Simulation summary

Task: estimate the CCSD(T)//ωB97X-D3(BJ) result for dissociative electron capture by As(CF₃)₂ in the gas phase giving As(CF₃) + CF₃⁻ (remark: not checked against measurements).
Answer: thermochemical onset at 0 K 0.65 eV

Q: What does CCSD(T)//ωB97X-D3(BJ) give for the gas-phase electron-impact dissociative ionization e + MoO₂Cl₂(AsH₃) → MoO₂Cl₂⁺ + AsH₃ + 2e (remark: not checked against measurements; some of this molecule's thresholds have a large triples correction)?
A: The thermochemical onset at 0 K is 11.88 eV.

Q: What does PBE0-D3(BJ)//ωB97X-D3(BJ) give for the gas-phase dissociative ionization e⁻ + TeMe(SMe) → TeMe + SMe⁺ (rearranged) + 2 e⁻ (remark: not checked against measurements)?
A: The thermochemical onset at 0 K is 10.16 eV.

Task: estimate the CCSD(T)//ωB97X-D3(BJ) result for the gas-phase dissociative electron attachment e⁻ + ZrH(vinyl)3 → Zr(vinyl)3⁻ (rearranged) + H (remark: not checked against measurements; a ground state's spin is unsure).
Answer: thermochemical onset at 0 K 2.45 eV

Task: estimate the B2GP-PLYP-D3(BJ)//ωB97X-D3(BJ) result for the gas-phase dissociative ionization e⁻ + TaCl3(OiPr)2 → TaCl3(OiPr) + OiPr⁺ (rearranged) + 2 e⁻ (remark: not checked against measurements).
Answer: thermochemical onset at 0 K 10.16 eV

Task: estimate the CCSD(T)//ωB97X-D3(BJ) result for the ionizing collision of an electron with a free IrF(CO)₃ molecule producing Ir(CO)₃ + F⁺ + 2e (remark: not checked against measurements).
Answer: thermochemical onset at 0 K 22.05 eV

Q: What does ωB97M-V//ωB97X-D3(BJ) give for the gas-phase ion-pair formation e⁻ + NbF4(OiPr) → NbF4⁻ + OiPr⁺ (rearranged) + e⁻ (remark: not checked against measurements; far from the other functionals)?
A: The thermochemical onset at 0 K is 7.86 eV.

Q: What does B2GP-PLYP-D3(BJ)//ωB97X-D3(BJ) give for the gas-phase dissociative ionization e⁻ + MnCp(CO)(PF3) → Mn(CO)(PF3)⁺ + Cp + 2 e⁻ (remark: not checked against measurements; a ground state's spin is unsure; spin-contaminated)?
A: The thermochemical onset at 0 K is 10.44 eV.